Calculated properties

compound; symmetry; functional; bulk modulus B0 [GPa]
Pt₅SeZn; No. 123; SevenNet-l3i5 (machine-learned potential); 179